First-principles data

Within RPBE on rescaled rev-vdW-DF2 geometries, subsurface interstitial N under the Si/Ti-terminated C54-TiSi2(131) surface (axes a < b < c, the most weakly bound atom of an adsorbed layer of 9.5 N atoms/nm² (7 per cell), with the others left on the surface, most stable site up to 2.15 Å deep) (remark: the same calculation in rev-vdW-DF2 missed its lab check on pure metals; the layer reconstructs the surface, and other reconstructions may be lower) is found to have an E − E(N on surface) of -0.25 eV.